First-principles data

Crystal & Space group & Case & experiment & Functional & Remark & Result \\
\hline
CdGd3O & R-3m, rhombohedral & uniaxial strain ε = -3% along [0001] & - & GGA-PBEsol & doubtful: the average over energy may be far from the value at the Fermi level itself, and can even change the other way & electronic density of states near the Fermi level (within about 0.4 eV) 1.082 states/eV per atom \\
Ag7Au2 & I4/mmm, tetragonal & - & - & DFT-LDA & doubtful: it includes the strain energy of another functional's geometry & ΔHf 0.00 eV/atom \\
stillwellite-type PbBPO5 & - & +2.4% biaxial strain parallel to (10-10) & - & B3PW91 & - & calculated Eg^dir 6.233 eV; median ħω of optical transitions 11.99 eV \\
chalcopyrite AgAlSe2 & I-42d, tetragonal & uniaxial strain ε = -0.5% along [001] & unstrained AgAlSe2 (chalcopyrite, I-42d): band gap = 2.55 eV & WC & - & calculated VBM–CBM gap 1.04 eV \\